formula; symmetry; case; method; remark; result; expt.
InNa3O2; Pmmm; -; PBEsol; -; enthalpy of formation -0.95 eV atom⁻¹; -
Ga6P3As2Sb; P3m1; -; PW91; -; volume 23.7 Å3/atom; -
Li2SbNbO6; R3; -; CHGNet 0.3.0 (machine-learned potential); -; volume 10.9 Å3/atom; -
α-Si3N4; P31c; +2.4% biaxial strain in the (11-20) plane, other dimensions held; GFN1-xTB (tight binding); -; electron band mass 0.89 m_e; Si3N4 (amorphous): electron mass = 0.5 m_e (film, approximate value)
CdZnCl4; -; 2D sheet, +2.4% in-plane biaxial strain; LDA; -; "elastic strain energy 7.115 meV per atom; average in-plane stress σ_2D (+ tensile, − compressive) 1.187 N/m"; -
Cu2BrI; P3m1; -; PBE+D3(BJ); -; calculated direct gap E_g,dir 0.707 eV; -
TaNbN2; P3m1; at 5 GPa; LDA; -; electronic density of states near the Fermi level (within about 0.4 eV) 0.308 states/eV per atom; -
In2GaSb3Se9; -; 2D sheet; PBEsol; doubtful; ionisation energy 5.21 eV; -
Sc2O3; R-3c; -; PBE; -; "unit-cell parameter a 5.372 Å; c 14.36 Å; theoretical density 3.830 g/cm3; ⟨d_NN⟩ 2.079 Å"; Sc2O3 (body-centred cubic, Ia-3): density = 3.864 g/cm³
La2MnAlO6; P4/mmm; -; PBE; -; "theoretical density 6.548 g/cm3; ⟨d_NN⟩ 2.078 Å; unit-cell parameter a 3.876 Å; c 7.693 Å; mean bond length between the Mn site and its 6 nearest neighbours 1.948 Å"; -
Lu2InGaSe6; P-6m2; under 6 GPa; PBEsol; -; volume change -7.681 %; -
InGaSe2; R3m; -; PBE+D3(BJ); -; calculated bandgap 0.36 eV; -
HfZrO4; P-4m2; (001) plane strained biaxially by -1.5%; HSE06@PBE; -; calculated bandgap 6.40 eV; -
SrAl2HfO6; I-42m; -; LDA; -; calculated direct gap E_g,dir 3.202 eV; -
Nb2RhCoAl4; R-3m; under 12 GPa; PBE; -; net magnetic moment μ 0.56 μB per atom; -
TaNbC; P3m1; (11-20) plane strained biaxially by -1.5%; PBE; -; calculated bandgap 0.00 eV; -
Na2BaMgP2O8; P-3; (0001) plane strained biaxially by -2.25%; HSE06@PBE; -; calculated direct gap E_g,dir 7.224 eV; -
GeSi7; Amm2; (100) plane strained biaxially by +0.5%; LDA; -; "harmonic average of the effective mass of holes over crystal directions 0.204 m_e; elastic strain energy 0.693 meV per atom; ⟨σ_∥⟩ (tension positive) 1.081 GPa"; -
W6RhPt; P4/mmm; (001) plane strained biaxially by -1%; MACE-MPA-0 (machine-learned potential); -; volume 15.5 Å3/atom; -
AlSc2N3; P-3m1; -; r2SCAN; -; calculated direct gap E_g,dir 2.281 eV; -
TiGe3O8; Immm; on the lattice of SiGe3O8; PBEsol; -; ε_s 21.5; -
ScIn2AlO6; R3; R3 order with 58% unlike pairs; PBEsol; -; "unit-cell parameter a 5.291 Å; c 14.01 Å; theoretical density 5.834 g/cm3; ⟨d_NN⟩ 1.992 Å"; -
Sr3HfTi2O9; P4/mmm; -; r2SCAN; -; electron band mass 0.69 m_e; -
Ag3In3Bi2; Pm; under 1.5 GPa; PBE; -; electronic density of states near the Fermi level (within about 0.2 eV) 0.408 states/eV per atom; -
LiCuAg6O4; C2; +1% biaxial strain in the (010) plane; MACE-MPA-0+D3(BJ) (machine-learned potential); -; volume 14.2 Å3/atom; -
La3Si2; P4/mbm; (001) plane strained biaxially by -0.8%; r2SCAN; -; volume 27.9 Å3/atom; -
Li8GeO6; R-3; -; SevenNet-l3i5 (machine-learned potential); -; "elastic tensor component C44 71.51 GPa; VRH Poisson's ratio 0.249; longitudinal wave velocity of the polycrystalline aggregate 7.590 km/s; transverse acoustic velocity v_T in polycrystalline form 4.389 km/s; Debye temperature Θ_D from the average sound velocity 714.1 K"; -
ScIn7N8; C2/m; -3% uniaxial deformation along [001]; LDA; doubtful: the gap is so narrow that the bands may be crossed or inverted; calculated direct gap E_g,dir 0.188 eV; -
SrHF; F-43m; (001) plane strained biaxially by -0.75%; LAK; -; "elastic strain energy 0.845 meV per atom; ⟨σ_∥⟩ (tension positive) -0.863 GPa"; -
VNiSi4; R-3m; -; MACE-MPA-0 (machine-learned potential); -; elastic tensor component C44 86.82 GPa; -
Si2GeSn; Pmm2; (001) plane strained biaxially by +1%; LDA; without LO-TO splitting; highest-frequency Γ mode without LO–TO splitting 445 cm-1; -
Al2O3; R-3; under biaxial strain of +1.6% in the (0001) plane, other dimensions fixed; rigid-ion Morse (force field); -; "elastic strain energy 9.229 meV per atom; ⟨σ_∥⟩ (tension positive) 10.32 GPa"; -